Relaxed structures from a DFT study of the etch step *PH + HCl(g) → Cl (on 2 In) + *PH-H (HCl splitting its H-Cl bond) on InP(100)-(2×2), ending in P dimers with one H each

They can include metastable forms and reference structures, such as a clean host or a free molecule. Learned potentials proposed many of the starting structures, and made any amorphous part.

A slab (ClH9In32P40), relaxed in r2SCAN+rVV10 with the first 36 atoms held:
82
Lattice="11.7716 0 0 0 11.7716 0 0 0 27.5" pbc="T T F"
H 9.888 3.954 6
H 4.827 4.875 6
H 4.002 9.84 6
H 10.712 10.761 6
P 0.841 0.858 6.992
P 7.988 2.084 6.992
P 6.727 6.744 6.992
P 2.102 7.97 6.992
P 9.548 3.659 7.342
P 5.167 5.169 7.342
P 3.662 9.545 7.342
P 11.052 11.055 7.342
In 8.865 0.208 8.516
In 11.735 2.735 8.516
In 6.096 2.969 8.502
In 8.619 5.86 8.502
In 2.979 6.093 8.516
In 5.849 8.621 8.516
In 0.21 8.854 8.502
In 2.733 11.746 8.502
P 4.414 1.471 9.81
P 10.3 7.357 9.81
P 1.471 4.414 9.851
P 7.357 10.3 9.851
P 7.357 4.414 10.139
P 1.471 10.3 10.139
P 10.3 1.471 10.177
P 4.414 7.357 10.177
In 0 0 11.48
In 5.886 0 11.48
In 2.943 2.943 11.48
In 8.829 2.943 11.48
In 0 5.886 11.48
In 5.886 5.886 11.48
In 2.943 8.829 11.48
In 8.829 8.829 11.48
P 4.47 4.341 12.946
P 10.246 4.484 12.949
P 10.351 10.231 12.945
P 4.361 10.372 12.946
P 1.541 1.42 12.954
P 7.287 1.526 12.96
P 7.431 7.301 12.955
P 1.399 7.412 12.957
In 2.934 5.863 14.242
In 5.901 8.852 14.241
In 0.004 2.958 14.25
In 8.823 11.754 14.253
In 2.968 0.012 14.586
In 5.859 2.936 14.597
In 8.852 5.891 14.594
In 11.742 8.826 14.588
P 10.315 1.456 15.626
P 4.425 7.35 15.6
P 1.473 4.411 15.66
P 7.357 10.302 15.664
P 7.359 4.412 16.14
P 1.467 10.31 16.117
P 4.411 1.473 16.188
P 10.291 7.365 16.182
In 8.897 2.678 17.336
In 5.823 6.147 17.339
In 3.023 8.607 17.297
In 11.71 0.232 17.373
In 2.68 3.002 17.384
In 0.22 5.804 17.359
In 8.573 8.904 17.391
In 6.135 11.706 17.382
P 11.042 3.648 18.532
P 3.672 5.171 18.533
P 5.152 9.542 18.527
P 9.549 11.06 18.547
P 2.111 6.741 18.813
P 7.99 0.855 18.893
P 0.832 2.09 18.906
P 6.711 7.981 18.894
H 10.697 3.976 19.865
H 3.992 4.883 19.881
H 4.781 9.845 19.858
H 9.888 10.746 19.883
H 1.598 8.52 20.046
Cl 1.196 9.769 20.228

A slab (ClH9In32P40), relaxed in r2SCAN+rVV10 with the first 36 atoms held:
82
Lattice="11.7716 0 0 0 11.7716 0 0 0 27.5" pbc="T T F"
H 9.888 3.954 6
H 4.827 4.875 6
H 4.002 9.84 6
H 10.712 10.761 6
P 0.841 0.858 6.992
P 7.988 2.084 6.992
P 6.727 6.744 6.992
P 2.102 7.97 6.992
P 9.548 3.659 7.342
P 5.167 5.169 7.342
P 3.662 9.545 7.342
P 11.052 11.055 7.342
In 8.865 0.208 8.516
In 11.735 2.735 8.516
In 6.096 2.969 8.502
In 8.619 5.86 8.502
In 2.979 6.093 8.516
In 5.849 8.621 8.516
In 0.21 8.854 8.502
In 2.733 11.746 8.502
P 4.414 1.471 9.81
P 10.3 7.357 9.81
P 1.471 4.414 9.851
P 7.357 10.3 9.851
P 7.357 4.414 10.139
P 1.471 10.3 10.139
P 10.3 1.471 10.177
P 4.414 7.357 10.177
In 0 0 11.48
In 5.886 0 11.48
In 2.943 2.943 11.48
In 8.829 2.943 11.48
In 0 5.886 11.48
In 5.886 5.886 11.48
In 2.943 8.829 11.48
In 8.829 8.829 11.48
P 4.468 4.343 12.948
P 10.245 4.486 12.947
P 10.353 10.231 12.947
P 4.357 10.374 12.945
P 1.541 1.417 12.956
P 7.283 1.529 12.958
P 7.428 7.303 12.955
P 1.399 7.413 12.958
In 0.006 2.963 14.244
In 2.937 5.868 14.244
In 5.893 8.852 14.24
In 8.815 11.752 14.246
In 2.968 0.011 14.592
In 5.856 2.937 14.598
In 8.851 5.892 14.593
In 11.746 8.826 14.594
P 10.3 1.47 15.612
P 4.425 7.353 15.609
P 1.474 4.411 15.659
P 7.354 10.3 15.66
P 7.357 4.414 16.139
P 1.47 10.305 16.135
P 4.414 1.468 16.189
P 10.293 7.363 16.182
In 11.697 0.251 17.343
In 8.89 2.681 17.339
In 5.825 6.144 17.348
In 3.035 8.599 17.321
In 2.686 3.002 17.38
In 0.211 5.79 17.359
In 8.566 8.896 17.384
In 6.137 11.698 17.386
P 11.038 3.641 18.533
P 3.674 5.164 18.523
P 5.161 9.543 18.542
P 9.55 11.055 18.528
P 2.107 6.726 18.816
P 7.994 0.85 18.895
P 0.831 2.087 18.894
P 6.718 7.977 18.904
H 10.7 3.974 19.867
H 3.994 4.887 19.874
H 4.794 9.835 19.876
H 9.897 10.738 19.863
H 2.913 7.333 20.753
Cl 3.68 7.674 21.778

A slab (ClH9In32P40), relaxed in r2SCAN+rVV10 with the first 36 atoms held:
82
Lattice="11.7716 0 0 0 11.7716 0 0 0 27.5" pbc="T T F"
H 9.888 3.954 6
H 4.827 4.875 6
H 4.002 9.84 6
H 10.712 10.761 6
P 0.841 0.858 6.992
P 7.988 2.084 6.992
P 6.727 6.744 6.992
P 2.102 7.97 6.992
P 9.548 3.659 7.342
P 5.167 5.169 7.342
P 3.662 9.545 7.342
P 11.052 11.055 7.342
In 8.865 0.208 8.516
In 11.735 2.735 8.516
In 6.096 2.969 8.502
In 8.619 5.86 8.502
In 2.979 6.093 8.516
In 5.849 8.621 8.516
In 0.21 8.854 8.502
In 2.733 11.746 8.502
P 4.414 1.471 9.81
P 10.3 7.357 9.81
P 1.471 4.414 9.851
P 7.357 10.3 9.851
P 7.357 4.414 10.139
P 1.471 10.3 10.139
P 10.3 1.471 10.177
P 4.414 7.357 10.177
In 0 0 11.48
In 5.886 0 11.48
In 2.943 2.943 11.48
In 8.829 2.943 11.48
In 0 5.886 11.48
In 5.886 5.886 11.48
In 2.943 8.829 11.48
In 8.829 8.829 11.48
P 10.275 4.469 12.942
P 10.354 10.231 12.942
P 4.374 10.341 12.941
P 1.526 1.455 12.964
P 7.296 1.517 12.951
P 4.467 4.345 12.958
P 7.389 7.32 12.96
P 1.401 7.412 12.96
In 0.048 3.02 14.323
In 2.935 5.871 14.256
In 5.841 8.813 14.319
In 8.826 11.748 14.253
In 8.86 5.897 14.519
In 2.961 11.764 14.525
In 5.872 2.921 14.581
In 11.74 8.83 14.594
P 10.322 1.474 15.614
P 4.333 7.335 15.735
P 7.355 10.285 15.662
P 1.496 4.507 15.784
P 4.444 1.393 16.117
P 7.429 4.383 16.068
P 10.254 7.345 16.115
P 1.485 10.334 16.076
In 11.727 0.238 17.326
In 8.929 2.675 17.349
In 2.726 2.891 17.28
In 5.94 6.105 17.252
In 2.922 8.624 17.448
In 8.584 8.87 17.365
In 6.148 11.665 17.396
In 0.176 5.905 17.477
Cl 4.404 4.439 18.533
P 9.575 11.035 18.516
P 11.09 3.655 18.559
P 5.157 9.492 18.562
P 8.019 0.829 18.891
P 0.89 2.097 18.877
P 6.714 7.92 18.882
P 1.155 7.674 18.988
H 9.928 10.713 19.847
H 10.743 3.913 19.906
H 4.868 9.804 19.911
H 2.033 5.269 20.244
P 2.369 6.621 20.523
H 1.382 6.733 21.542

A slab (ClH9In32P40), relaxed in r2SCAN+rVV10 with the first 36 atoms held:
82
Lattice="11.7716 0 0 0 11.7716 0 0 0 27.5" pbc="T T F"
H 9.888 3.954 6
H 4.827 4.875 6
H 4.002 9.84 6
H 10.712 10.761 6
P 0.841 0.858 6.992
P 7.988 2.084 6.992
P 6.727 6.744 6.992
P 2.102 7.97 6.992
P 9.548 3.659 7.342
P 5.167 5.169 7.342
P 3.662 9.545 7.342
P 11.052 11.055 7.342
In 8.865 0.208 8.516
In 11.735 2.735 8.516
In 6.096 2.969 8.502
In 8.619 5.86 8.502
In 2.979 6.093 8.516
In 5.849 8.621 8.516
In 0.21 8.854 8.502
In 2.733 11.746 8.502
P 4.414 1.471 9.81
P 10.3 7.357 9.81
P 1.471 4.414 9.851
P 7.357 10.3 9.851
P 7.357 4.414 10.139
P 1.471 10.3 10.139
P 10.3 1.471 10.177
P 4.414 7.357 10.177
In 0 0 11.48
In 5.886 0 11.48
In 2.943 2.943 11.48
In 8.829 2.943 11.48
In 0 5.886 11.48
In 5.886 5.886 11.48
In 2.943 8.829 11.48
In 8.829 8.829 11.48
P 10.275 4.47 12.942
P 10.353 10.23 12.942
P 4.375 10.341 12.941
P 1.524 1.456 12.962
P 7.296 1.516 12.952
P 4.468 4.346 12.959
P 7.391 7.319 12.963
P 1.401 7.411 12.961
In 0.045 3.018 14.322
In 2.931 5.866 14.257
In 5.84 8.811 14.319
In 8.825 11.745 14.254
In 8.866 5.899 14.526
In 2.964 11.769 14.52
In 5.874 2.922 14.581
In 11.737 8.826 14.594
P 10.317 1.474 15.614
P 4.326 7.336 15.737
P 7.355 10.28 15.664
P 1.495 4.5 15.783
P 4.444 1.396 16.117
P 7.431 4.384 16.069
P 10.263 7.341 16.126
P 1.48 10.344 16.066
In 5.935 6.102 17.247
In 11.726 0.243 17.327
In 2.722 2.888 17.286
In 8.936 2.681 17.355
In 2.924 8.653 17.437
In 8.588 8.869 17.367
In 6.153 11.674 17.39
In 0.204 5.91 17.49
Cl 4.404 4.438 18.533
P 9.575 11.036 18.518
P 11.095 3.658 18.561
P 5.161 9.499 18.561
P 8.02 0.832 18.891
P 0.889 2.093 18.882
P 6.71 7.918 18.879
P 1.18 7.693 18.992
H 9.928 10.717 19.85
H 10.748 3.91 19.91
H 4.871 9.812 19.911
H 3.613 6.892 20.244
P 2.275 6.497 20.515
H 2.123 7.465 21.546

A slab (ClH9In32P40), relaxed in r2SCAN+rVV10 with the first 36 atoms held:
82
Lattice="11.7716 0 0 0 11.7716 0 0 0 27.5" pbc="T T F"
H 9.888 3.954 6
H 4.827 4.875 6
H 4.002 9.84 6
H 10.712 10.761 6
P 0.841 0.858 6.992
P 7.988 2.084 6.992
P 6.727 6.744 6.992
P 2.102 7.97 6.992
P 9.548 3.659 7.342
P 5.167 5.169 7.342
P 3.662 9.545 7.342
P 11.052 11.055 7.342
In 8.865 0.208 8.516
In 11.735 2.735 8.516
In 6.096 2.969 8.502
In 8.619 5.86 8.502
In 2.979 6.093 8.516
In 5.849 8.621 8.516
In 0.21 8.854 8.502
In 2.733 11.746 8.502
P 4.414 1.471 9.81
P 10.3 7.357 9.81
P 1.471 4.414 9.851
P 7.357 10.3 9.851
P 7.357 4.414 10.139
P 1.471 10.3 10.139
P 10.3 1.471 10.177
P 4.414 7.357 10.177
In 0 0 11.48
In 5.886 0 11.48
In 2.943 2.943 11.48
In 8.829 2.943 11.48
In 0 5.886 11.48
In 5.886 5.886 11.48
In 2.943 8.829 11.48
In 8.829 8.829 11.48
P 10.273 4.471 12.942
P 10.354 10.23 12.942
P 4.376 10.341 12.94
P 1.524 1.458 12.961
P 7.296 1.516 12.952
P 4.467 4.346 12.958
P 7.391 7.318 12.963
P 1.401 7.411 12.96
In 0.044 3.019 14.321
In 2.932 5.867 14.256
In 5.84 8.81 14.32
In 8.824 11.745 14.254
In 8.867 5.9 14.528
In 2.963 11.77 14.517
In 5.874 2.923 14.581
In 11.736 8.825 14.594
P 10.315 1.476 15.613
P 4.324 7.338 15.737
P 7.357 10.278 15.663
P 1.496 4.5 15.782
P 4.446 1.394 16.114
P 7.429 4.385 16.071
P 10.268 7.338 16.131
P 1.48 10.347 16.062
In 5.931 6.103 17.249
In 11.724 0.243 17.324
In 2.721 2.883 17.281
In 8.934 2.681 17.355
In 2.925 8.661 17.435
In 8.588 8.867 17.368
In 6.155 11.673 17.389
In 0.207 5.901 17.497
Cl 4.395 4.438 18.532
P 9.575 11.036 18.517
P 11.096 3.654 18.562
P 5.161 9.501 18.559
P 8.02 0.831 18.891
P 0.89 2.09 18.88
P 6.707 7.918 18.88
P 1.176 7.697 18.983
H 9.93 10.719 19.849
H 10.751 3.909 19.911
H 4.868 9.814 19.908
H 3.601 6.826 20.22
P 2.249 6.546 20.55
H 2.187 7.585 21.52
